Computed values

Calculations on a Ga atom (bonded to 4 O at 1.84 to 1.95 Å) in amorphous InGaZnO4 (defect-free, quenched sample 1) with HSE06 on r2SCAN geometries (remark: such values missed their lab check; a learned potential made the glass) yield a quadrupole coupling C_Q of ⁷¹Ga of 19.7 MHz.